Simulation summary

Ti3Nb2CN4 (Cm), Ta_Nb defect (next to 2 C and 4 N), 16.7% Ta
functional: r²SCAN
electronic DOS in a window of about ±0.4 eV centered on the Fermi energy: 0.387 states/eV per atom

fcc metallic silver
functional: DFT-LDA
remark: doubtful
electronic DOS in a window of about ±0.4 eV centered on the Fermi energy: 0.284 states/eV per atom

Ti2IrNiSi2 (Pmn21)
functional: GGA-PBEsol
electronic DOS in a window of about ±0.4 eV centered on the Fermi energy: 0.642 states/eV per atom

Lu2SeS (P4/mmm)
functional: PBE+D3(BJ)
electronic DOS in a window of about ±0.4 eV centered on the Fermi energy: 0.401 states/eV per atom

TiWCP (P-6m2), O_P defect (next to 6 Ti), 1 in 8
functional: GGA-PBE
electronic DOS in a window of about ±0.4 eV centered on the Fermi energy: 0.407 states/eV per atom

GeSi7 (R3), Ge_Si^{×} defect (site 2 of 3), 32-atom cell
functional: GFN1-xTB (tight binding)
electronic DOS in a window of about ±0.4 eV centered on the Fermi energy: 0.228 states/eV per atom

1T-titanium(IV) selenide, V_Se^{×} defect, 27-atom cell
functional: PBE+D3(BJ)
electronic DOS in a window of about ±0.4 eV centered on the Fermi energy: 0.404 states/eV per atom

Pt2Se3Te (P3m1), I substituting for Se (site 2 of 3), 3.7% I
functional: rev-vdW-DF2
electronic DOS in a window of about ±0.4 eV centered on the Fermi energy: 0.370 states/eV per atom

Ti2SeS (Imm2)
functional: rev-vdW-DF2
electronic DOS in a window of about ±0.4 eV centered on the Fermi energy: 0.382 states/eV per atom

C14 HfAl2 (P63/mmc), neutral Hf-on-Al antisite (site 1 of 2), 36-atom cell
functional: AM05
electronic DOS in a window of about ±0.4 eV centered on the Fermi energy: 0.491 states/eV per atom

YCI (C2/m), Sc_Y defect, 25% Sc
functional: PBE+D3(BJ)
electronic DOS in a window of about ±0.4 eV centered on the Fermi energy: 0.262 states/eV per atom

orthorhombic molybdenum hemicarbide
functional: AM05
electronic DOS in a window of about ±0.4 eV centered on the Fermi energy: 0.545 states/eV per atom